Compound	Symmetry	Case	Theory	Remark	Result
KMgSbCl₆	P312, no. 149	-	GGA-PBEsol	-	isotropic shear modulus μ (Hill approximation) 6.36 GPa; VRH-averaged elastic modulus E 16.83 GPa; c11 33.93 GPa; c12 19.63 GPa; c13 10.73 GPa
Ag₆TeO₈	R3̄, no. 148	neutral interstitial hydrogen atom, 30 atoms per supercell, pure elements as reference	GGA-PBEsol	-	formation enthalpy -0.40 eV
ThIr2Ge2	Cmme	-	HSE	-	DOS near EF (about ±0.4 eV) 0.380 states/eV per atom
YTiGe	I4/mmm, no. 139	neutral germanium vacancy defect, 30 atoms/cell	PBEsol+DMFT	-	maximum long-time d-shell magnetic moment in the paramagnetic phase 0.609 Bohr magnetons; largest instantaneous d-electron local moment 1.736 Bohr magnetons
SnGe₅Si₂	P3m1, no. 156	gallium-for-silicon substitution (site 4 of 4), 1 of 12 replaced	r²SCAN	-	computed highest occupied to lowest unoccupied eigenvalue gap 0.000 eV
LaAlNb2O8	P2	-	SevenNet-l3i5+D3(BJ) (machine-learned potential)	-	formation energy -2.83 eV/atom
Y₂Pt₉Ag	P4/mmm, no. 123	neutral platinum antisite on the yttrium site, 24 atoms per supercell, pure elements as reference	HSE	doubtful: it includes the strain energy of another functional's geometry	formation enthalpy 4.86 eV
HfGeN₂O	Cc, no. 9	-	LDA	doubtful: it includes the strain energy of another functional's geometry	formation energy -1.59 eV/atom
RhNiCuGa (110) surface	F4̄3m, no. 216	8.2 Å thick	HSE	doubtful	DOS near EF (about ±0.2 eV) 0.367 states/eV per atom
In₂AlAs₃ (101̄0) surface	P6₃mc, no. 186	3.6 Å thick	LDA	doubtful: it includes the strain energy of another functional's geometry	γ_surf 0.57 J m⁻²
AuAg2In	I-4m2	Sn substituting for In, 1 in 8	HSE	-	substitution energy E_sub 0.32 eV
SnGeSi₂O₈	P2/m, no. 10	neutral germanium vacancy defect, 48 atoms per supercell, pure elements as reference	r2SCAN+rVV10	-	formation enthalpy 12.36 eV